- rearranged amorphous Al2O3 with OH, then modified by replacing OH with Cl (5.4 per nm²), recoil ejection of AlCl2 from the surface, AlCl2 recoiling as a unit along the outward normal, bound to the surface by 2 Al–O bonds, its Al initially 1.77 Å below the uppermost atom, 1.11 nm² supercell at 0 K: r2SCAN molecular dynamics (remark: not checked against measurements; a learned potential made the glass) residual outward E_trans of escaped AlCl2 (est., E_recoil = 23.68 eV) 8.84 eV, residual outward E_trans of escaped AlCl2 (est., E_recoil = 25.02 eV) 11.45 eV, residual outward E_trans of escaped AlCl2 (est., E_recoil = 27.92 eV) 15.72 eV